First-principles data

Mg2SiO4 (Cmc2_1)
functional: r2SCAN meta-GGA
mean Bader basin volume (Mg): 4.5 Å³
mean Bader basin volume (Si): 2.6 Å³
mean Bader basin volume (O): 12.3 Å³